With r2SCAN+rVV10, we obtain for ordered Mg0.75Hg0.25S2 (space group R-3) a net spin moment of 0.00 μB per atom.
With r2SCAN+rVV10, we obtain for cubic SrGeO3 a formation energy of -2.53 eV per atom.